Calculated properties

rev-vdW-DF2 gives SiIN(C(CH3)(NCH(CH3)2))(CH(CH3)2) adsorbed on Ni-terminated δ-Ni2Si(100) (axes b < a < c) a shortest N-Ni distance (adsorbate N, surface Ni) of 1.97 Å, a shortest Si-Ni distance (adsorbate Si, surface Ni) of 2.17 Å, a d_min(Si_ads-Si_surf) of 2.77 Å, a shortest I-Ni distance (adsorbate I, surface Ni) of 2.57 Å, a length of the longest C-C bond within the adsorbed species of 1.53 Å and a longest C-N bond length in the adsorbate of 1.49 Å. rev-vdW-DF2 gives (CH₃)₃CNH₂_ads on nickel (111) a shortest N-Ni distance (adsorbate N, surface Ni) of 2.03 Å, a length of the longest C-C bond within the adsorbed species of 1.54 Å and a C–N bond length in the adsorbate of 1.51 Å.